Computed values

Formula & Symmetry & Method & Remark & Electron effective mass [m_e] \\
\hline
LuScAs$_{2}$O$_{8}$ & I$\bar{4}$, tetragonal & optB88-vdW & doubtful & 0.93 \\
PbFCl-type lanthanum fluoride selenide & - & r2SCAN meta-GGA & - & 0.47 \\
Ag2CdSiSTe3 & Cm & PBEsol+U & - & 0.08 \\
Pb$_{3}$ZrTi$_{2}$O$_{9}$ (lead zirconium titanium oxide) & P4mm, tetragonal & HISS & - & 0.88 \\